Compound, Space group, Theory, Result
Zn2RuMg8, C2/m, DFT (r2SCAN), interband ε2 (3 eV) 11; interband ε2 (5 eV) 2.3
NbYSi, I4/mmm, DFT (r2SCAN), interband ε2 (0.5 eV) 58; interband ε2 (0.75 eV) 45; interband ε2 (1 eV) 25; interband ε2 (1.25 eV) 23; interband ε2 (1.5 eV) 19; interband ε2 (2 eV) 17
Ag5PSe6, C2/m, DFT (r2SCAN), interband ε2 (3 eV) 9.0; interband ε2 (5 eV) 7.4
In2AuAgO4, P-6m2, DFT (r2SCAN), interband ε2 (0.5 eV) 0.00; interband ε2 (0.75 eV) 0.00; interband ε2 (1 eV) 0.00; interband ε2 (1.25 eV) 0.01; interband ε2 (1.5 eV) 0.05; interband ε2 (2 eV) 0.08
Mg2YLa2, Cmmm, DFT (r2SCAN), interband ε2 (3 eV) 8.1; interband ε2 (5 eV) 3.4
PtNi3Y2P4, P-4m2, DFT (r2SCAN), interband ε2 (0.5 eV) 42; interband ε2 (0.75 eV) 32; interband ε2 (1 eV) 39; interband ε2 (1.25 eV) 25; interband ε2 (1.5 eV) 17; interband ε2 (2 eV) 19
GaPt2Ba, Pmmn, DFT (r2SCAN), interband ε2 (0.5 eV) 37; interband ε2 (0.75 eV) 17; interband ε2 (1 eV) 17; interband ε2 (1.25 eV) 20; interband ε2 (1.5 eV) 19; interband ε2 (2 eV) 15
YCa5Te6, C2/m, r2SCAN+rVV10, interband ε2 (3 eV) 2.5; interband ε2 (5 eV) 8.5
Sc2InSb, I-4m2, DFT (r2SCAN), interband ε2 (3 eV) 18; interband ε2 (5 eV) 8.4
Zn2Cu5Ge, I4/mmm, DFT (r2SCAN), interband ε2 (3 eV) 9.7; interband ε2 (5 eV) 6.6
GaZn5Sr2, Cmcm, DFT (r2SCAN), interband ε2 (3 eV) 8.8; interband ε2 (5 eV) 3.8
Co6HoGe6, P6/mmm, DFT (r2SCAN), interband ε2 (0.5 eV) 67; interband ε2 (0.75 eV) 55; interband ε2 (1 eV) 39; interband ε2 (1.25 eV) 29; interband ε2 (1.5 eV) 24; interband ε2 (2 eV) 16
InPt2Zr2, P42/mnm, DFT (r2SCAN), interband ε2 (0.5 eV) 51; interband ε2 (0.75 eV) 43; interband ε2 (1 eV) 38; interband ε2 (1.25 eV) 34; interband ε2 (1.5 eV) 26; interband ε2 (2 eV) 22
AlCa3O, Pm-3m, DFT (r2SCAN), interband ε2 (0.5 eV) 3.4; interband ε2 (0.75 eV) 1.5; interband ε2 (1 eV) 1.1; interband ε2 (1.25 eV) 1.7; interband ε2 (1.5 eV) 3.4; interband ε2 (2 eV) 5.3
Au3MoTi4, P4/mmm, DFT (r2SCAN), interband ε2 (0.5 eV) 81; interband ε2 (0.75 eV) 41; interband ε2 (1 eV) 29; interband ε2 (1.25 eV) 24; interband ε2 (1.5 eV) 21; interband ε2 (2 eV) 21
Zn15Mg2Ba2, R-3m, DFT (r2SCAN), interband ε2 (0.5 eV) 126; interband ε2 (0.75 eV) 72; interband ε2 (1 eV) 59; interband ε2 (1.25 eV) 55; interband ε2 (1.5 eV) 43; interband ε2 (2 eV) 28